Relaxed structures from a DFT study of interstitial Pd at the 90° Shockley partial in Si (Fd-3m)

They can include metastable forms and reference structures, such as a clean host or a free molecule. Learned potentials proposed many of the starting structures, and made any amorphous part.

The defect in the dipole's cell (PdSi576, charge -2), relaxed in r2SCAN:
577
Lattice="18.8433 -18.9121 -0.0004 21.0148 18.9121 -0.0003 0 0 15.3992" pbc="T T T"
Si 16.454 -12.993 0.042
Si 23.084 -12.989 0.042
Si 18.668 -12.206 0.036
Si 25.256 -12.154 0.036
Si 11.926 -9.858 0.029
Si 7.475 -6.66 0.048
Si 9.704 -5.792 0.044
Si 30.707 5.788 0.034
Si 32.944 6.653 0.044
Si 26.254 9.054 0.001
Si 28.493 9.854 0.03
Si 15.165 12.173 0.033
Si 21.754 12.212 0.037
Si 17.341 13.002 0.043
Si 23.97 12.999 0.046
Si 21.013 -16.151 0.097
Si 16.558 -15.353 0.084
Si 9.696 -3.375 0.065
Si 31.752 -2.85 0.105
Si 5.069 -2.748 0.104
Si 35.363 2.756 0.102
Si 8.652 2.899 0.127
Si 30.781 3.38 0.087
Si 4.345 3.57 0.098
Si 17.243 15.353 0.096
Si 23.873 15.359 0.088
Si 19.42 16.163 0.095
Si 37.956 -0.391 0.18
Si 2.489 0.404 0.184
Si 35.702 0.404 0.249
Si 4.744 -0.391 0.253
Si 31.288 -0.577 0.523
Si 9.096 0.62 0.529
Si 11.363 0.626 1.427
Si 28.993 -0.635 1.507
Si 15.741 -0.401 1.695
Si 24.628 0.412 1.733
Si 26.402 -3.596 1.818
Si 13.145 -3.48 1.823
Si 19.887 -3.541 1.832
Si 28.613 -2.918 1.819
Si 15.441 -2.746 1.821
Si 22.12 -2.732 1.825
Si 22.382 -0.379 1.774
Si 18 0.393 1.76
Si 18.288 2.742 1.819
Si 24.962 2.753 1.833
Si 11.78 2.909 1.784
Si 13.995 3.595 1.804
Si 20.519 3.551 1.834
Si 14.056 5.934 1.844
Si 15.291 -9.841 1.926
Si 21.939 -9.847 1.918
Si 28.519 -9.791 1.867
Si 17.52 -9.056 1.916
Si 24.134 -9.04 1.91
Si 30.733 -6.778 1.865
Si 17.551 -6.694 1.876
Si 24.148 -6.699 1.871
Si 13.079 -5.86 1.877
Si 19.782 -5.9 1.869
Si 26.352 -5.93 1.852
Si 27.264 3.491 1.862
Si 20.633 5.909 1.87
Si 27.334 5.867 1.89
Si 16.261 6.704 1.866
Si 22.865 6.702 1.879
Si 9.688 6.804 1.861
Si 16.281 9.048 1.906
Si 22.9 9.064 1.917
Si 11.903 9.817 1.868
Si 25.131 9.848 1.929
Si 18.479 9.854 1.917
Si 17.699 -16.143 2.018
Si 19.896 -15.351 2.014
Si 13.092 -13.018 1.978
Si 19.785 -12.996 1.967
Si 15.318 -12.21 1.962
Si 21.982 -12.2 1.961
Si 10.811 -9.031 1.955
Si 10.825 -6.627 1.957
Si 32.909 -5.961 1.956
Si 6.32 -5.887 1.978
Si 32.844 -3.624 2.015
Si 6.248 -3.514 2.016
Si 34.983 -2.753 2.026
Si 8.468 -2.649 2.026
Si 31.998 2.676 2.043
Si 5.444 2.77 2.033
Si 34.209 3.526 2.028
Si 7.571 3.664 2.039
Si 7.51 5.996 1.968
Si 29.592 6.623 1.956
Si 29.607 9.027 1.956
Si 18.441 12.207 1.96
Si 25.108 12.219 1.965
Si 20.639 13.004 1.967
Si 20.536 15.36 2.012
Si 22.734 16.153 2.02
Si 1.421 -0.398 2.103
Si 39.029 0.41 2.098
Si 34.615 -0.406 2.187
Si 5.812 0.423 2.202
Si 8.09 -0.31 2.387
Si 32.334 0.328 2.373
Si 12.376 -0.307 3.421
Si 28.009 0.306 3.478
Si 25.724 -0.39 3.623
Si 14.667 0.404 3.595
Si 25.407 -2.736 3.736
Si 12.024 -2.649 3.74
Si 19.067 -0.405 3.697
Si 21.314 0.41 3.703
Si 15 2.747 3.722
Si 17.223 3.538 3.746
Si 10.778 3.76 3.734
Si 18.634 -9.843 3.846
Si 25.222 -9.822 3.839
Si 14.163 -9.054 3.847
Si 20.847 -9.048 3.838
Si 27.419 -9.046 3.796
Si 14.192 -6.674 3.807
Si 20.875 -6.689 3.799
Si 27.417 -6.726 3.78
Si 29.639 -6.053 3.785
Si 16.442 -5.908 3.796
Si 23.088 -5.883 3.791
Si 29.64 -3.75 3.756
Si 16.542 -3.546 3.752
Si 23.186 -3.526 3.755
Si 18.799 -2.754 3.754
Si 28.395 2.647 3.761
Si 21.605 2.76 3.756
Si 23.86 3.551 3.761
Si 17.327 5.894 3.785
Si 23.969 5.912 3.801
Si 10.781 6.066 3.774
Si 13.001 6.743 3.774
Si 19.54 6.699 3.798
Si 26.222 6.682 3.815
Si 13.001 9.064 3.794
Si 19.572 9.058 3.837
Si 15.197 9.843 3.832
Si 21.787 9.852 3.846
Si 21.013 -16.151 3.947
Si 16.569 -15.35 3.941
Si 16.456 -12.991 3.893
Si 23.084 -12.991 3.892
Si 18.671 -12.203 3.886
Si 25.256 -12.156 3.887
Si 11.924 -9.856 3.88
Si 7.475 -6.657 3.898
Si 9.705 -5.79 3.894
Si 9.697 -3.374 3.915
Si 30.732 3.376 3.916
Si 4.345 3.569 3.948
Si 30.715 5.792 3.892
Si 32.945 6.658 3.897
Si 26.254 9.06 3.852
Si 28.493 9.856 3.879
Si 15.162 12.18 3.876
Si 21.755 12.212 3.886
Si 17.34 13.005 3.889
Si 23.97 12.999 3.895
Si 17.239 15.357 3.941
Si 23.874 15.359 3.937
Si 19.418 16.163 3.943
Si 31.767 -2.875 3.962
Si 5.07 -2.747 3.953
Si 37.953 -0.391 4.024
Si 2.492 0.404 4.034
Si 35.378 2.758 3.96
Si 8.652 2.899 3.976
Si 4.747 -0.391 4.103
Si 35.697 0.401 4.085
Si 31.318 -0.596 4.359
Si 9.095 0.62 4.378
Si 29.06 -0.601 5.322
Si 11.362 0.627 5.276
Si 15.74 -0.398 5.546
Si 22.396 -0.385 5.621
Si 17.995 0.395 5.613
Si 24.656 0.407 5.567
Si 11.779 2.91 5.633
Si 28.519 -9.794 5.718
Si 30.735 -6.786 5.719
Si 17.551 -6.696 5.726
Si 24.158 -6.687 5.721
Si 13.08 -5.857 5.727
Si 19.781 -5.902 5.72
Si 26.364 -5.915 5.701
Si 26.425 -3.576 5.666
Si 13.146 -3.478 5.673
Si 19.888 -3.544 5.683
Si 28.642 -2.888 5.654
Si 15.443 -2.743 5.671
Si 22.12 -2.733 5.677
Si 18.284 2.742 5.67
Si 24.971 2.753 5.676
Si 27.27 3.483 5.688
Si 13.993 3.596 5.654
Si 20.519 3.551 5.683
Si 14.055 5.935 5.695
Si 20.631 5.909 5.719
Si 27.336 5.862 5.734
Si 16.261 6.704 5.713
Si 22.862 6.702 5.729
Si 9.688 6.801 5.712
Si 11.904 9.81 5.72
Si 13.09 -13.023 5.827
Si 19.788 -12.993 5.817
Si 15.315 -12.214 5.812
Si 21.985 -12.196 5.811
Si 15.288 -9.844 5.777
Si 21.944 -9.841 5.768
Si 17.519 -9.058 5.766
Si 10.811 -9.028 5.806
Si 24.139 -9.032 5.759
Si 10.824 -6.624 5.808
Si 32.913 -5.975 5.81
Si 6.319 -5.886 5.828
Si 7.509 5.995 5.818
Si 29.595 6.628 5.805
Si 16.282 9.048 5.751
Si 29.608 9.031 5.805
Si 22.898 9.065 5.767
Si 18.478 9.855 5.765
Si 25.13 9.851 5.78
Si 18.44 12.209 5.807
Si 25.107 12.22 5.815
Si 20.639 13.004 5.816
Si 17.707 -16.142 5.871
Si 19.901 -15.349 5.865
Si 32.851 -3.643 5.873
Si 6.247 -3.513 5.866
Si 34.985 -2.756 5.876
Si 8.468 -2.649 5.876
Si 1.419 -0.398 5.95
Si 39.028 0.41 5.943
Si 31.958 2.653 5.872
Si 5.444 2.77 5.883
Si 34.181 3.518 5.864
Si 7.572 3.663 5.889
Si 20.536 15.36 5.86
Si 22.734 16.153 5.868
Si 34.629 -0.407 6.031
Si 5.814 0.423 6.053
Si 8.092 -0.31 6.237
Si 32.347 0.316 6.213
Si 12.374 -0.307 7.273
Si 28.038 0.314 7.308
Si 14.664 0.403 7.445
Si 19.074 -0.399 7.543
Si 25.74 -0.39 7.469
Si 27.42 -9.043 7.646
Si 20.877 -6.689 7.649
Si 27.42 -6.722 7.63
Si 29.64 -6.044 7.631
Si 16.445 -5.904 7.646
Si 23.09 -5.883 7.642
Si 29.643 -3.738 7.602
Si 16.545 -3.542 7.603
Si 23.193 -3.526 7.604
Si 18.802 -2.75 7.604
Si 25.414 -2.733 7.584
Si 12.023 -2.649 7.59
Si 21.323 0.412 7.55
Si 14.998 2.747 7.571
Si 28.394 2.658 7.604
Si 21.606 2.76 7.605
Si 17.218 3.54 7.596
Si 23.868 3.55 7.606
Si 10.777 3.759 7.585
Si 17.324 5.897 7.636
Si 23.97 5.912 7.648
Si 10.781 6.064 7.625
Si 13.001 6.741 7.625
Si 19.539 6.7 7.648
Si 13.002 9.062 7.647
Si 16.456 -12.992 7.743
Si 23.085 -12.989 7.742
Si 18.67 -12.203 7.736
Si 25.257 -12.154 7.736
Si 11.926 -9.854 7.729
Si 18.634 -9.844 7.696
Si 25.224 -9.82 7.689
Si 14.163 -9.052 7.697
Si 20.848 -9.048 7.688
Si 7.474 -6.655 7.747
Si 14.192 -6.672 7.657
Si 9.703 -5.79 7.744
Si 30.714 5.791 7.741
Si 26.223 6.677 7.662
Si 32.946 6.659 7.746
Si 19.571 9.058 7.686
Si 26.254 9.057 7.7
Si 15.201 9.831 7.682
Si 21.786 9.853 7.696
Si 28.492 9.86 7.728
Si 15.17 12.163 7.724
Si 21.754 12.213 7.736
Si 17.342 13.002 7.738
Si 23.969 13 7.745
Si 21.017 -16.151 7.797
Si 16.559 -15.351 7.784
Si 9.695 -3.374 7.765
Si 31.774 -2.878 7.81
Si 5.07 -2.748 7.803
Si 35.362 2.756 7.799
Si 8.651 2.899 7.827
Si 30.726 3.375 7.758
Si 4.348 3.57 7.798
Si 17.244 15.355 7.789
Si 23.873 15.359 7.787
Si 19.422 16.162 7.791
Si 37.959 -0.391 7.871
Si 2.492 0.404 7.881
Si 35.705 0.401 7.931
Si 4.746 -0.391 7.951
Si 31.325 -0.597 8.189
Si 9.094 0.62 8.229
Si 11.361 0.626 9.127
Si 29.067 -0.597 9.169
Si 15.737 -0.401 9.393
Si 24.664 0.41 9.417
Si 26.431 -3.574 9.516
Si 13.144 -3.479 9.523
Si 19.892 -3.539 9.532
Si 28.646 -2.882 9.504
Si 15.439 -2.745 9.52
Si 22.127 -2.729 9.525
Si 22.405 -0.379 9.467
Si 17.995 0.395 9.458
Si 18.284 2.744 9.516
Si 24.966 2.752 9.528
Si 11.779 2.909 9.485
Si 27.27 3.483 9.537
Si 13.994 3.595 9.505
Si 20.515 3.552 9.529
Si 14.055 5.934 9.546
Si 15.291 -9.842 9.626
Si 21.944 -9.841 9.618
Si 28.519 -9.793 9.568
Si 17.52 -9.056 9.616
Si 24.14 -9.031 9.609
Si 30.733 -6.778 9.568
Si 17.553 -6.694 9.576
Si 24.16 -6.687 9.571
Si 13.079 -5.859 9.578
Si 19.784 -5.898 9.569
Si 26.365 -5.914 9.551
Si 20.631 5.91 9.568
Si 27.335 5.863 9.581
Si 29.589 6.634 9.649
Si 16.261 6.704 9.567
Si 22.864 6.703 9.577
Si 9.688 6.802 9.562
Si 16.281 9.049 9.607
Si 22.898 9.065 9.616
Si 11.903 9.816 9.57
Si 25.13 9.849 9.629
Si 18.479 9.854 9.616
Si 17.704 -16.142 9.714
Si 19.899 -15.349 9.711
Si 13.091 -13.023 9.676
Si 19.788 -12.993 9.667
Si 15.317 -12.213 9.662
Si 21.984 -12.196 9.66
Si 10.81 -9.029 9.655
Si 10.824 -6.626 9.657
Si 32.92 -5.989 9.652
Si 6.319 -5.886 9.679
Si 32.866 -3.664 9.706
Si 6.247 -3.514 9.717
Si 34.991 -2.759 9.722
Si 8.467 -2.649 9.727
Si 31.96 2.656 9.711
Si 5.444 2.77 9.734
Si 34.181 3.518 9.711
Si 7.572 3.663 9.74
Si 7.509 5.995 9.668
Si 29.604 9.034 9.653
Si 18.441 12.207 9.657
Si 25.107 12.22 9.665
Si 20.639 13.003 9.666
Si 20.536 15.359 9.71
Si 22.734 16.152 9.719
Si 1.424 -0.398 9.798
Si 39.034 0.411 9.789
Si 34.638 -0.409 9.874
Si 5.81 0.422 9.903
Si 32.362 0.316 10.034
Si 8.089 -0.31 10.088
Si 12.376 -0.307 11.121
Si 28.042 0.318 11.165
Si 25.748 -0.382 11.318
Si 14.666 0.404 11.295
Si 25.419 -2.727 11.433
Si 12.023 -2.65 11.44
Si 19.068 -0.404 11.389
Si 21.316 0.409 11.391
Si 15.001 2.747 11.422
Si 21.6 2.76 11.448
Si 17.223 3.539 11.446
Si 10.778 3.759 11.435
Si 18.635 -9.842 11.545
Si 25.224 -9.819 11.539
Si 14.163 -9.053 11.546
Si 20.849 -9.046 11.537
Si 27.421 -9.041 11.496
Si 14.192 -6.674 11.506
Si 20.878 -6.687 11.499
Si 27.422 -6.72 11.48
Si 29.639 -6.034 11.483
Si 16.442 -5.907 11.495
Si 23.092 -5.878 11.49
Si 29.649 -3.727 11.456
Si 16.542 -3.545 11.45
Si 23.196 -3.522 11.453
Si 18.798 -2.753 11.451
Si 28.392 2.659 11.457
Si 23.852 3.551 11.451
Si 17.327 5.896 11.486
Si 23.968 5.912 11.497
Si 10.782 6.065 11.475
Si 13.001 6.743 11.475
Si 19.54 6.7 11.498
Si 26.222 6.678 11.51
Si 13.001 9.064 11.496
Si 19.572 9.059 11.537
Si 26.254 9.056 11.549
Si 15.199 9.84 11.537
Si 21.787 9.852 11.547
Si 21.012 -16.151 11.646
Si 16.564 -15.351 11.63
Si 16.457 -12.991 11.592
Si 23.085 -12.989 11.592
Si 18.671 -12.202 11.585
Si 25.256 -12.153 11.586
Si 11.926 -9.855 11.579
Si 7.474 -6.658 11.599
Si 9.704 -5.791 11.594
Si 9.696 -3.374 11.616
Si 31.798 -2.906 11.637
Si 35.372 2.755 11.644
Si 30.731 3.397 11.591
Si 4.344 3.57 11.647
Si 30.715 5.804 11.578
Si 32.946 6.66 11.594
Si 28.492 9.855 11.58
Si 15.165 12.175 11.584
Si 21.754 12.212 11.586
Si 17.342 13.001 11.588
Si 23.97 12.999 11.595
Si 17.244 15.352 11.639
Si 23.872 15.359 11.637
Si 19.421 16.162 11.642
Si 5.069 -2.748 11.654
Si 37.966 -0.391 11.716
Si 2.489 0.404 11.734
Si 8.652 2.898 11.677
Si 4.744 -0.391 11.804
Si 35.716 0.401 11.773
Si 31.367 -0.631 11.986
Si 9.095 0.619 12.079
Si 29.104 -0.554 13.022
Si 11.363 0.627 12.977
Si 15.742 -0.399 13.243
Si 24.634 0.412 13.243
Si 22.383 -0.387 13.312
Si 17.997 0.394 13.308
Si 11.78 2.91 13.334
Si 28.52 -9.792 13.418
Si 30.734 -6.776 13.416
Si 17.55 -6.696 13.424
Si 24.164 -6.68 13.42
Si 13.08 -5.858 13.427
Si 19.779 -5.903 13.418
Si 26.372 -5.901 13.399
Si 26.444 -3.556 13.363
Si 13.146 -3.479 13.372
Si 19.885 -3.545 13.379
Si 28.664 -2.847 13.361
Si 15.443 -2.744 13.37
Si 22.116 -2.735 13.372
Si 18.286 2.742 13.369
Si 24.95 2.755 13.366
Si 27.237 3.479 13.375
Si 13.995 3.595 13.354
Si 20.521 3.551 13.381
Si 14.056 5.935 13.395
Si 20.633 5.909 13.418
Si 27.33 5.858 13.43
Si 16.262 6.704 13.416
Si 22.864 6.702 13.428
Si 9.688 6.803 13.411
Si 11.903 9.818 13.418
Si 13.091 -13.023 13.524
Si 19.788 -12.993 13.516
Si 15.315 -12.213 13.511
Si 21.985 -12.194 13.51
Si 15.289 -9.844 13.475
Si 21.946 -9.839 13.467
Si 17.519 -9.058 13.465
Si 10.81 -9.031 13.506
Si 24.142 -9.027 13.458
Si 10.825 -6.626 13.507
Si 32.914 -5.967 13.516
Si 6.319 -5.887 13.529
Si 31.977 2.673 13.517
Si 7.51 5.996 13.517
Si 29.589 6.622 13.497
Si 16.281 9.049 13.456
Si 29.608 9.027 13.505
Si 22.899 9.064 13.467
Si 25.131 9.848 13.479
Si 18.478 9.855 13.467
Si 18.44 12.209 13.509
Si 25.107 12.218 13.515
Si 20.639 13.004 13.517
Si 17.7 -16.142 13.566
Si 19.896 -15.349 13.563
Si 32.851 -3.634 13.578
Si 6.247 -3.514 13.566
Si 34.995 -2.765 13.577
Si 8.468 -2.649 13.576
Si 39.023 0.41 13.645
Si 5.443 2.771 13.583
Si 34.198 3.518 13.555
Si 7.571 3.664 13.589
Si 20.535 15.36 13.562
Si 22.733 16.153 13.57
Si 1.416 -0.398 13.652
Si 34.683 -0.415 13.728
Si 32.41 0.3 13.826
Si 5.812 0.423 13.753
Si 8.091 -0.311 13.938
Pd 30.132 1.149 14.601
Si 12.377 -0.308 14.972
Si 27.879 0.281 15.085
Si 14.668 0.402 15.144
Si 19.072 -0.4 15.24
Si 25.625 -0.427 15.168
Si 21.317 0.412 15.247
Si 27.419 -9.041 15.344
Si 20.868 -6.698 15.347
Si 27.418 -6.721 15.328
Si 29.637 -6.04 15.33
Si 16.444 -5.905 15.344
Si 23.078 -5.897 15.34
Si 29.632 -3.733 15.307
Si 16.544 -3.544 15.301
Si 23.171 -3.546 15.301
Si 18.801 -2.751 15.301
Si 25.385 -2.764 15.28
Si 12.024 -2.65 15.29
Si 15.002 2.746 15.271
Si 28.296 2.655 15.31
Si 21.604 2.759 15.306
Si 17.222 3.537 15.297
Si 23.865 3.55 15.306
Si 10.778 3.759 15.285
Si 17.327 5.895 15.337
Si 23.97 5.911 15.348
Si 10.782 6.065 15.324
Si 13.001 6.743 15.324
Si 19.541 6.699 15.348
Si 13.001 9.064 15.344
Si 18.63 -9.848 15.395
Si 25.223 -9.819 15.388
Si 14.162 -9.054 15.396
Si 20.843 -9.054 15.387
Si 14.192 -6.674 15.356
Si 26.223 6.674 15.363
Si 19.572 9.058 15.387
Si 15.199 9.839 15.386
Si 21.787 9.852 15.397
